Simulation summary

compound	method	interfacial energy [J m-2]
MoSi<sub>2</sub> on top of Si(111)	DFT (r2SCAN)	1.71
TaB2 on GaN(000-1)	DFT (r2SCAN)	0.01